crystal, method, energy per unit interface area [J/m2]
TiSb2/6H-SiC(000-1) interface, r2SCAN, 1.87
Ti/SiGe(100) interface, r2SCAN, -1.18
LaRu2/Si(111) interface, r2SCAN, -1.56
ZrN on α-Ga2O3(0001), r2SCAN, -1.97
LaPt2/Si(111) interface, r2SCAN, -0.19
Mg2Er/AlGaSb2(001) interface, r2SCAN, -0.66
K/GaAs(110) interface, r2SCAN, -0.34
Sc5Sn3/Ge(100) interface, r2SCAN, -0.20
WGe2/ZnS(001) interface, r2SCAN, 1.69
Be/CdTe(001) interface, r2SCAN, 1.52
Zr5Si3/Ga2AsSb(001) interface, r2SCAN, 0.11
"Nb5Si3/Si(100) interface, with interfacial Al", r2SCAN, 1.46
ScAs/AlN(0001) interface, r2SCAN, 2.24
HfB2/β-Ga2O3(001) interface, r2SCAN, 0.11
Ag3In on Si(110), r2SCAN, 0.87
"Lu5Si3/Si(111) interface, with interfacial F", r2SCAN, -0.87
Mo/BAs(001) interface, r2SCAN, 1.50
Sb/Cd2SeTe(001) interface, r2SCAN, 0.66
VPt/Cd2SeTe(110) interface, r2SCAN, 1.18
AuSn/InP(100) interface, r2SCAN, 0.64
Ti5Sn3 on AlGaN2(0001), r2SCAN, -0.22
"Rh2Si/Si(111) interface, with interfacial Sb", r2SCAN, 0.30
Pd3P/GaSb(110) interface, r2SCAN, 0.43
ZrGa/β-Ga2O3(100) interface, r2SCAN, -0.80